DFT results

(101) face of α-cristobalite (SiO2) bearing 4.9 single silanols (≡Si–OH) per square nanometre, reaction O-H* + SiHMe3 → O-SiMe3* + H2 (first ligand exchange), simulation box cross-sectional area: 1.63 nm2 by r2SCAN+rVV10 → length of the new Si-O bond in the product 1.67 Å